DFT results

Calculations on dissociation of adsorbed Rh(acac)(CO)₂ into adsorbed Rh(acac)(CO) and CO on Rh(211) holding 11.2 H adatoms per nm² (1.78 nm² cell, acac: acetylacetonate) with optB88-vdW//rev-vdW-DF2 (remark: the same calculation in rev-vdW-DF2 missed its lab check on clean surfaces' barriers) yield an Ea from the adsorbed reactant of 0.12 eV, a transition-state level on the energy profile, with the gas-phase reactant as zero of -2.74 eV and a transition-state destabilisation relative to the clean surface, both energies referenced to the gas (positive = less stable) of 1.23 eV.
With optB88-vdW//rev-vdW-DF2, we obtain for N(CH₃)₂* release from Mo((CH₃)₃CN)2(N(CH₃)₂)2* to form Mo((CH₃)₃CN)2(N(CH₃)₂)* on Mo(110) bearing a coadsorbed Al layer of 14.3 atoms per nm² (lateral cell area: 1.75 nm²) (remark: the same calculation in rev-vdW-DF2 missed its lab check on clean surfaces' barriers) an Ea from the adsorbed reactant of 0.21 eV, a transition-state level on the energy profile, with the gas-phase reactant as zero of -2.00 eV and a transition-state destabilisation relative to the clean surface, both energies referenced to the gas (positive = less stable) of 2.01 eV.
With RPBE//rev-vdW-DF2, we obtain for the RuO(CH₂CHCHCH₂)* fragmentation step giving RuO* + CH₂CHCHCH₂* on an Ru(101̄5) slab (remark: a bond is so stretched that an adsorbate may be little more than its pieces) an Ea from the adsorbed reactant of 0.21 eV.
With rev-vdW-DF2, we obtain for the reaction Al(Me-amd)Cl2* → AlCl2* + Me-amd* on Al-terminated NiAl(100) (Me-amd: N,N'-dimethylacetamidinate) (remark: this method missed its lab check) an Ea from the adsorbed reactant of 0.73 eV and a transition-state level on the energy profile, with the gas-phase reactant as zero of -2.77 eV.
Calculations on HI* → H* + I* on PF₃-precovered Ir(111) (2.9 PF₃/nm²) (lateral cell area: 1.03 nm²) with r2SCAN+rVV10//rev-vdW-DF2 (remark: the same calculation in rev-vdW-DF2 missed its lab check on clean surfaces' barriers; the saddle is mainly another motion than the bond's breaking) yield an Ea from the adsorbed reactant of 0.07 eV and a transition-state energy relative to the separately adsorbed products of 1.95 eV.
With RPBE//rev-vdW-DF2, we obtain for the dissociation of adsorbed AlH(CH₃)₂ into adsorbed Al(CH₃)₂ and H on Al/Co-terminated CoAl(110) with 6.6 preadsorbed Cl atoms per nm² (lateral cell area: 0.91 nm²) an Ea from the adsorbed reactant of 0.24 eV, a transition-state energy relative to the separately adsorbed products of 0.89 eV and a transition-state level on the energy profile, with the gas-phase reactant as zero of -0.66 eV.
Calculations on H loss from SiH₂Cl₂* to give SiHCl₂* and H* on the Si-terminated (111) facet of CoSi₂ already carrying 5.4 Co adatoms per nm² (lateral cell area: 1.12 nm²) with optB88-vdW//rev-vdW-DF2 (remark: the same calculation in rev-vdW-DF2 missed its lab check on clean surfaces' barriers; an adsorbed state may be short-lived; it may split as it lands; the top lies below the separated reactants or products) yield an Ea from the adsorbed reactant of -0.01 eV.
Calculations on the reaction AlH2(CH3)* → AlH2* + CH3* on Al/Cu-terminated θ-CuAl2(101) with r2SCAN+rVV10//rev-vdW-DF2 (remark: the same calculation in rev-vdW-DF2 missed its lab check) yield an Ea from the adsorbed reactant of 0.41 eV and a transition-state level on the energy profile, with the gas-phase reactant as zero of -1.43 eV.